Within vdW-DF-C09, the (10-10) facet of Ti3TaSn2 (space group P-3m1, #164) (4.0 Å thick) (remark: doubtful: it includes the strain energy of another functional's geometry) is found to have a surface energy σ of 2.08 J/m^2.
The (100) facet of Pd13Ni2 (space group P-1, #2) (9.3 Å thick) was studied in MACE-MPA-0 (machine-learned potential), where its surface energy σ equals 1.62 J/m^2.